Q: What does LAK on r²SCAN geometries give for a Ga atom (bonded to 4 O; 3.92 Å from the defect) at interstitial H (charge +1; as a hydroxyl; nearest metals Ga at 2.4 Å, Ga at 2.5 Å, In at 2.7 Å, Ga at 2.8 Å and In at 3.5 Å) in amorphous InGaZnO4 of low density (5.53 g/cm³) (remark: such values missed their lab check; a learned potential made the glass)?
A: The ⁷¹Ga QCC (C_Q) is -21.2 MHz.

Task: estimate the r2SCAN result for a Ga atom (bonded to 4 O; 3.70 Å from the defect) at interstitial H (charge -1; as H on metal; nearest metals Ga at 1.7 Å, In at 1.9 Å, In at 3.0 Å, Ga at 3.0 Å and In at 3.2 Å) in amorphous indium gallium zinc oxide with an atomic ratio of In:Ga:Zn = 2:1:2 (remark: such values missed their lab check; a learned potential made the glass; usually not the lowest form at this charge).
Answer: ⁷¹Ga QCC (C_Q) 20.8 MHz and quadrupole asymmetry parameter η 0.41

Task: estimate the HSE06 on r²SCAN geometries result for a Ga atom (bonded to 6 O at 1.87 to 2.13 Å) in non-crystalline In-Ga oxide of metal composition In:Ga = 1:2 (undefected host, quenched structure no. 2) (remark: such values missed their lab check; a learned potential made the glass).
Answer: ⁷¹Ga QCC (C_Q) -25.6 MHz

Q: What does HSE06 on r²SCAN geometries give for a Ga atom (bonded to 5 O; to 4 O without the defect; 3.90 Å from the defect) at an O vacancy (charge +2; the missing O was bonded to 3 Ga; nearest metals Ga at 2.1 Å, Ga at 2.4 Å, Ga at 3.0 Å, Ga at 3.2 Å and Ga at 3.5 Å) in Ga2O3 in the amorphous state (remark: such values missed their lab check; a learned potential made the glass; the structure isn't a minimum in HSE06; includes a lasting rearrangement of the glass)?
A: The ⁷¹Ga QCC (C_Q) is 32.6 MHz.

Q: What does r2SCAN give for a Ga atom (neighbours O at 1.78, 1.81, 1.86 and 1.91 Å; nearest metal Zn at 2.83 Å; 2.56 Å from the defect) at an O vacancy (charge +2; the missing O was bonded to 2 In and 2 Ga; nearest metals Ga at 2.3 Å, In at 2.3 Å, Ga at 2.6 Å, In at 2.6 Å and In at 3.4 Å) in amorphous indium gallium zinc oxide with an atomic ratio of In:Ga:Zn = 4:2:3 (remark: such values missed their lab check; a learned potential made the glass)?
A: The ⁷¹Ga QCC (C_Q) is 20.5 MHz and the quadrupole asymmetry parameter η is 0.48.

Task: estimate the r2SCAN result for a Ga atom (bonded to 5 O at 1.88 to 2.07 Å) in amorphous In-Ga-Zn oxide (In:Ga:Zn = 2:1:3) (defect-free, quenched sample 2) (remark: such values missed their lab check; a learned potential made the glass).
Answer: ⁷¹Ga QCC (C_Q) 7.4 MHz and quadrupole asymmetry parameter η 0.44

Task: estimate the r2SCAN result for a Ga atom (bonded to 5 O; 2.47 Å from the defect) at interstitial H (charge +1; as a hydroxyl; nearest metals Ga at 2.4 Å, In at 2.5 Å, Ga at 2.5 Å, Zn at 2.6 Å and Ga at 2.9 Å) in amorphous indium gallium zinc oxide with an atomic ratio of In:Ga:Zn = 2:2:1 (remark: such values missed their lab check; a learned potential made the glass).
Answer: ⁷¹Ga QCC (C_Q) 16.8 MHz and quadrupole asymmetry parameter η 0.53

Task: estimate the HSE06 on r²SCAN geometries result for a Ga atom (bonded to 5 O; to 4 O without the defect; 3.95 Å from the defect) at interstitial H (charge -1; as a hydroxyl; nearest metals Ga at 2.3 Å, In at 2.4 Å, Ga at 2.6 Å, Zn at 2.6 Å and In at 2.6 Å) in amorphous indium gallium zinc oxide with an atomic ratio of In:Ga:Zn = 1:2:1 (remark: such values missed their lab check; a learned potential made the glass; metals trap two of the electrons, and in HSE06 such forms are almost never as stable as charge +1; includes a lasting rearrangement of the glass).
Answer: ⁷¹Ga QCC (C_Q) -21.0 MHz

Q: What does HSE06 on r²SCAN geometries give for a Ga atom (bonded to 4 O; 2.72 Å from the defect) at an O vacancy holding one H (charge -1; as H on metal; the missing O was bonded to 1 In and 2 Ga; nearest metals Ga at 1.9 Å, In at 2.0 Å, Ga at 2.7 Å, Zn at 3.1 Å and Zn at 3.3 Å) in amorphous In-Ga-Zn oxide (In:Ga:Zn = 2:1:1) (remark: such values missed their lab check; a learned potential made the glass; it may ionize in a larger cell; metals trap two of the electrons, and in HSE06 such forms are almost never as stable as charge +1)?
A: The ⁷¹Ga QCC (C_Q) is -20.5 MHz.

Q: What does LAK on r²SCAN geometries give for a Ga atom (bonded to 4 O; 3.06 Å from the defect) at an O vacancy (charge +2; the missing O was bonded to 2 Ga and 2 Zn; nearest metals Ga at 2.5 Å, Zn at 2.6 Å, Zn at 3.0 Å, Ga at 3.1 Å and Zn at 3.1 Å) in amorphous Ga-Zn oxide (Ga:Zn = 1:1) (remark: such values missed their lab check; a learned potential made the glass)?
A: The ⁷¹Ga QCC (C_Q) is -24.2 MHz.

Q: What does HSE06 on r²SCAN geometries give for a Ga atom (bonded to 5 O; to 4 O without the defect; 2.52 Å from the defect) at interstitial H (charge +1; as a hydroxyl; nearest metals Ga at 2.3 Å, Ga at 2.5 Å, In at 2.7 Å, In at 3.1 Å and In at 3.3 Å) in amorphous In-Ga oxide (In:Ga = 2:1) (remark: such values missed their lab check; a learned potential made the glass; includes a lasting rearrangement of the glass; the sign means little, as η is near 1)?
A: The ⁷¹Ga QCC (C_Q) is 10.7 MHz.

Task: estimate the r2SCAN result for a Ga atom (bonded to 5 O; 3.30 Å from the defect) at an O vacancy holding two H (charge 0; as two H on metals; the missing O was bonded to 2 Ga and 2 Zn; nearest metals Zn at 1.8 Å, Ga at 2.0 Å, Ga at 2.1 Å, Zn at 2.3 Å and Ga at 3.3 Å) in amorphous Ga-Zn oxide (Ga:Zn = 5:1) (remark: such values missed their lab check; a learned potential made the glass).
Answer: ⁷¹Ga QCC (C_Q) 14.0 MHz and quadrupole asymmetry parameter η 0.80